PBEsol predicts that SrYAl4 (space group F-43m) has an enthalpy of formation of -0.38 eV per atom.
HSE06 predicts that Ca2Rh3Zn (space group R-3m) has a N(E) within ~0.2 eV of E_F of 0.352 states/eV per atom, a Hill shear modulus of 43.50 GPa, a VRH-averaged elastic modulus E of 115.4 GPa, an elastic modulus C11 of 180.8 GPa, an elastic modulus C12 of 87.02 GPa and an elastic modulus C13 of 66.67 GPa.
MGGAC gives Ba3In4O9 (space group R32) a computed electronic band gap of 2.64 eV.
PBEsol gives NaBiOTe (space group P4/nmm) an elastic modulus C33 of 82.28 GPa, an elastic modulus C44 of 17.06 GPa, a Voigt-Reuss-Hill Poisson ratio ν_VRH of 0.323, a longitudinal sound speed in the polycrystalline material of 3.498 km s⁻¹, a polycrystalline shear wave velocity of 1.790 km s⁻¹ and a θ_D from elastic constants of 212.9 K.
LDA gives VFe3 (space group Pm-3m) (+1% uniaxial strain along [111]) (remark: doubtful) a magnetization M of 0.84 μ_B/atom.
rVV10 predicts that H2Cd2O3 (space group P-3m1) has an enthalpy of formation of -1.12 eV per atom.
PBEsol gives NaAgYInI6 (space group R3) (+1% biaxial strain in the (0001) plane) an elastic strain energy of 0.464 meV per atom and an avg. in-plane stress (+ = tension) of 0.198 GPa.
MACE-MPA-0 (machine-learned potential) gives Mg3SSeTe (space group Cm) a cell volume per atom of 27.9 A^3/atom.